compound; space group; system; functional; remark; result; expt.
Ag₃Ge; No. 221; -; PET-OMAD-S (machine-learned potential); -; "shear modulus (Hill average) 21.55 GPa; Young's modulus (Hill average) 60.29 GPa; elastic constant C11 118.2 GPa; elastic constant C12 89.48 GPa; elastic constant C44 28.29 GPa; Poisson's ratio (Hill average) 0.399"; -
B4P2AsSb; Pmm2; at 10 GPa; r2SCAN; -; calculated smallest direct gap 0.898 eV; -
K5AuAs2; R-3m; -; TPSSh; -; calculated smallest direct gap 1.557 eV; -
AgBa₂CCu; No. 123; -; LDA; -; energy of formation 0.14 eV per atom; -
Ag₅BrI₄; No. 139; +1% equibiaxial strain in (110); r²SCAN+D4; -; "energy relative to the unstrained cell 1.071 meV/atom; mean in-plane stress, positive in tension 0.606 GPa"; -
Cu2Sc2STe3; C2; +1% biaxial strain in the (100) plane; r2SCAN; -; calculated band gap 0.00 eV; -
AuCuDy₂; No. 225; -; PBEsol; -; volume 21.4 Å³ per atom; -
Ca3PBr3; Pm-3m; -; PBEsol; -; mean electron mass 0.39 electron masses; -
pyrite-type N₂Si; -; uniaxial strain ε = +1% along [110]; GFN1-xTB (tight binding); -; volume 7.8 Å³ per atom; -
S₅SeY₄; No. 8; -; LDA; -; mean electron mass 0.41 electron masses; -
In₂SSeTe; No. 9; -; PBEsol; doubtful; hole mass (harmonic mean over directions) 0.354 m_e; -
GaInNiZr₆; No. 174; -; MS2; -; calculated band gap 0.00 eV; -
AuCsH₂; No. 166; -; PBEsol; doubtful: it relaxed to a cell whose proportions differ from the given one's by over 8%; elastic Debye temperature 61.51 K; -
Ba₂Bi₃PZn₄; No. 21; +3% equibiaxial strain in (001); PBEsol; without LO-TO splitting; top optical phonon 188 cm⁻¹; -
AgIn; No. 129; -; AM05; -; volume 20.4 Å³ per atom; -
GePdSr₂; No. 38; same cell size and shape as Ba₂PdGe; r2SCAN; -; "mean distance to the nearest neighbour 2.885 Å; mean distance from the Sr site to its 13 nearest neighbours 3.762 Å"; -
Ag₃Bi₂Ce; No. 164; -; PBEsol; -; "density 10.38 g/cm³; mean distance to the nearest neighbour 2.939 Å; lattice constant a 4.720 Å; lattice constant c 7.314 Å; mean distance from the Ag site to its first shell of neighbours 3.022 Å"; -
CaF2; Fm-3m; +1.5% uniaxial strain along [110]; HSE06+BSE; -; "binding energy of the lowest direct exciton 1.316 eV; energy of the lowest bright exciton 8.310 eV; refractive index at 589 nm with excitons 1.572"; unstrained CaF2 (Fm-3m): exciton binding energy 1 eV (single crystal, from exciton peak to conduction band bottom, spectra accuracy about 0.6 eV, X-ray emission/quantum yield spectra), refractive index 1.4 (at 4000 nm)
Au₂NiSr; No. 160; -; PET-OMat-S (machine-learned potential); -; bulk modulus 56 GPa; -
CoIrMoW; No. 47; -; r2SCAN; -; lowest optical phonon at the zone centre (negative if imaginary) 123.9 cm⁻¹; -
AgAu₂Ga; No. 166; -; MACE-MPA-0 (machine-learned potential); -; "elastic constant C44 23.90 GPa; Poisson's ratio (Hill average) 0.436; longitudinal speed of sound in a polycrystal 2.775 km/s; transverse speed of sound in a polycrystal 0.933 km/s; elastic Debye temperature 120.6 K"; -
AlAs₂In₂N; No. 156; -; PBEsol; -; "elastic constant C33 145.0 GPa; elastic constant C44 26.96 GPa; Poisson's ratio (Hill average) 0.323; Vickers hardness (empirical estimate) 4.506 GPa; longitudinal speed of sound in a polycrystal 4.628 km/s; transverse speed of sound in a polycrystal 2.366 km/s"; -
CdHg₂Te₄Zn; No. 160; -; vdW-DF3-opt1; doubtful: it includes the strain energy of another functional's geometry; energy of formation -0.21 eV per atom; -
AgCsMgS₂; No. 67; +3% equibiaxial strain in (010); HISS+SOC; -; "calculated smallest direct gap 3.857 eV; energy relative to the unstrained cell 7.214 meV/atom; mean in-plane stress, positive in tension 1.312 GPa"; -